{"formula": "F-exchanged β-Si3N4(10-10) (initially 4.5 NH2 and 4.5 NH per nm², 1.5 NH2 per nm² replaced by F)", "case": "1.32 nm² surface cell", "xc": "r²SCAN+rVV10", "average Bader charge on added F atoms coordinated to 1 Si [e]": -0.89, "average F-Si distance for added F with 1 bonded Si neighbors [Å]": 1.615}
{"formula": "amorphous InGaZnO4 of low density (5.24 g/cm³)", "case": "O atom (bonded to 2 In and 2 Zn; 2.85 Å from the defect) at interstitial H (charge +1; as a hydroxyl; nearest metals Ga at 2.4 Å, In at 2.6 Å, Zn at 2.7 Å, Ga at 2.9 Å and Zn at 3.4 Å)", "xc": "r2SCAN", "remark": "such values missed their lab check; a learned potential made the glass", "oxygen-17 quadrupolar coupling C_Q [MHz]": -1.93, "η_Q": 0.58}
{"formula": "2H-molybdenum ditelluride", "sg": "P6_3/mmc, no. 194", "case": "iodine replacing tellurium (I_Te)", "xc": "DD-RSH-CAM", "shortest I–Mo separation, defect charge 0 [Å]": 2.73, "Δr(I) from the lattice site, q = 0 [Å]": 0.05, "shortest I–Mo separation, defect charge -1 [Å]": 2.77, "Δr(I) from the lattice site, q = -1 [Å]": 0.07}
{"formula": "Si0.5Ge0.5(100) surface with OH on the dimer Si and H on the dimer Ge, in a zigzag pattern along each row", "case": "band of the bend of OH bonded to Si (mixed with the Si-O stretch of OH bonded to Si; motion of the slab's own bonds; one mode per cell) at the reacting site after the step O-H* + Hf(NMe2)4 → O-Hf(NMe2)3* + HNMe2, cell area 1.2 nm²", "xc": "PBEsol", "remark": "not checked against measurements; one random arrangement of the alloy; the product may have lower forms; rough, from few k-points", "infrared intensity per cell, sum of the two in-plane polarizations [km/mol]": 12}
{"formula": "4H-silicon carbide", "case": "beryllium replacing carbon (Be_C), 4H polytype, charge +2, on the C site with 4 Si at 1.89 Å, atom: C with 1 Be at 1.84 Å and 4 Si at 1.89 to 1.93 Å, 1.8 Å from the defect", "xc": "HSE06 ΔSCF on r²SCAN geometries", "remark": "such values missed their lab check", "C 1s core-level shift relative to the same site in the perfect crystal [eV]": 1.39, "C 1s core-level binding energy shift relative to the average over C sites in the perfect crystal [eV]": 1.36}
{"formula": "one Cl atom on suspended monolayer h-BN with a tetravacancy from removing one N and its three nearest neighbours, its 6 edge atoms each passivated by one H", "xc": "HSE06-D3(BJ) on r²SCAN+rVV10 geometries", "remark": "r2SCAN+rVV10 missed the one such barrier measured; the atom probably desorbs more easily than it passes; partly strain, at r2SCAN+rVV10's lattice constant", "barrier to cross the sheet from the site where it first adsorbs [eV]": 1.37}
{"formula": "Rh(MeCp)(chd) adsorbed on Rh(211) precovered with 1.7 (MeCp) per nm²", "case": "1.78 nm² cell, chd: 1,3-cyclohexadiene", "xc": "r²SCAN+rVV10//rev-vdW-DF2", "remark": "the same calculation in rev-vdW-DF2 missed its lab check on clean surfaces; an adsorbed state may be short-lived; an adsorbate's ring lies on the surface, and has nearly left its metal; the layer has a lower arrangement that the search missed; the slab's lower magnetic state isn't used", "change in adsorption energy relative to the clean surface (positive = weaker binding) [eV]": 0.65}
{"formula": "Zr", "sg": "P63/mmc", "case": "Cr migration by the interstitial mechanism", "xc": "r2SCAN", "remark": "not checked against measurements; activation energies built on it missed their lab check", "diffusion barrier along [001] [eV]": 0.18}
{"formula": "ZrO2(001) (monoclinic, hydroxylated, bridging OH at 7.5 nm⁻²)", "case": "C atom (in C3H9Si; bonded to 3 H and Si; one of 3 alike) of the adsorbed product of the step O-H* + SiMe3(NMe2) → O-SiMe3* + HNMe2, coverage 0.93 × 10¹⁴ cm⁻²", "xc": "HSE06 ΔSCF on r²SCAN+rVV10 geometries", "remark": "not checked against measurements; the product may have lower forms", "C 1s binding energy shift vs. C bound to 3 H and Si in gas-phase DMATMS [eV]": -0.72}
{"formula": "protonolysis reaction Sn(CH3)4(g) + CH3SH(g) → Sn(CH3S)(CH3)3(g) + CH4(g)", "xc": "CCSD(T)//ωB97X-D3(BJ)", "remark": "the same calculation in ωB97M-V missed its lab check on activation energies; its basis overbinds saddles with such heavy atoms, so the barrier is probably too low", "H(TS) − H(separated reactants) at 298 K on the singlet (S = 0) surface [kJ mol⁻¹]": 159.0}
{"formula": "rutile SnO2(110), initially bare, after 14.0 H per nm² were adsorbed", "case": "removal of one surface atom as H2O(g), 1.29 nm² surface cell", "xc": "RPBE//r²SCAN+rVV10", "remark": "not checked against measurements; a rebuilt layer, which a real surface needn't reach; an upper bound; electrons probably enter the slab's conduction band, so it's sensitive to the cell and method; sensitive to the slab's thickness", "E_rem, lowest value among the sites found, any ligands sourced from the surface [eV]": 0.44}
{"formula": "monoclinic hafnium oxide", "sg": "P2_1/c, no. 14", "case": "magnesium-magnesium pair (Mg_Hf–Mg_Hf), charge -2, atom: O with 1 O at 1.49 Å, 1 Mg at 2.04 Å and 1 Hf at 2.20 Å, 2.0 Å from the defect", "xc": "r2SCAN", "net Bader charge on O in the ground state [e]": -0.73, "change in O Bader charge relative to the perfect crystal [e]": 0.56}
{"formula": "hydroxylated α-Al2O3(0001), with 15.3 bridging OH per nm²", "case": "reaction O-H* + O-Al(iBu)2* → (O)2Al(iBu)* + isobutane (later ligand exchange; following O-H* + Al(iBu)3 → O-Al(iBu)2* + isobutane; the grafted Al is bonded to one O and one OH of the surface), 1.37 nm² cell", "xc": "HSE06-D3(BJ)//r²SCAN+rVV10", "E_LUMO of the reacted slab vs. vacuum (any gas-phase product removed) [eV]": -0.87}
{"formula": "rhombohedral barium titanate", "sg": "R3m, no. 160", "case": "phosphorus replacing oxygen (P_O)", "xc": "r²SCAN with HSE06 band edges", "remark": "this method missed its lab check on levels", "zero-phonon energy for hole capture at a centre of charge -1 [eV]": 2.59, "reorganisation energy λ for hole capture by a centre of charge -1 [eV]": 0.75, "average phonon energy ⟨ħω⟩ for hole trapping at a defect of charge -1 [meV]": 62, "lower bound on the electron–phonon coupling strength (Huang–Rhys S) for hole capture at defect charge -1": 12.2, "classical nonradiative hole-trapping barrier (defect charge -1 before capture) [eV]": 1.11, "photoluminescence linewidth at 300 K for recombination of a valence-band hole with the defect in charge state -1 [eV]": 0.56}
{"formula": "alpha-quartz SiO2", "sg": "P3221", "case": "Zr on Si's site next to interstitial K, charge 0, spin 1/2, about C1 symmetry, nucleus: K with 8 O at 2.43 to 3.04 Å, part of the defect, 3.22 Å from the atom with the most spin", "xc": "DD-PBE0 on HSE06 geometries", "remark": "this charge is never the stable one; the isotropic part lacks core polarization", "isotropic ³⁹K hyperfine coupling a [MHz]": 3.45, "b for ³⁹K (A∥ = a + 2b) [MHz]": 0.25}
{"formula": "the reaction HCl* + O* → OH* + Cl* on Ru(0001) precovered with 9.8 O per nm²", "case": "1.02 nm² cell", "xc": "r²SCAN+rVV10//rev-vdW-DF2", "remark": "the same calculation in rev-vdW-DF2 missed its lab check on clean surfaces' barriers; the clean surface's value is doubtful", "transition-state destabilisation relative to the clean surface, both energies referenced to the gas (positive = less stable) [eV]": 0.84}